Cr5Te8 in No. 164
functional: GGA-PBE
calculated energy band gap: 0.0 eV

BiSbS3 in No. 8
functional: HSE06@PBE
calculated energy band gap: 0.8 eV

Hf3Zn in Pmm2
functional: revTPSS
calculated energy band gap: 0.0 eV

InGaPAs in P-4m2, -3.6% biaxial strain in the (110) plane, other dimensions held
functional: PET-OMat-S (machine-learned potential)
E_strained − E_unstrained: 29.55 meV per atom
half-trace of the in-plane stress tensor (compression negative): -5.661 GPa